{"compound": "MgTiTa2O8", "space_group": "C2", "system": "neutral O vacancy (next to 1 Ta and 1 Ti), 24-atom cell", "method": "DFT-PBEsol", "computed widest gap in the density of states around E_F [eV]": 2.550, "computed electronic gap between occupied and empty levels [eV]": 0.143}